Within HSE06 on r2SCAN geometries, an O atom (bonded to 3 Ga at 1.89 to 1.97 Å) in Ga2O3 with an amorphous structure (defect-free, quenched sample 6) (remark: such values missed their lab check; a learned potential made the glass) is found to have a nuclear quadrupole coupling constant C_Q of ¹⁷O of 4.88 MHz.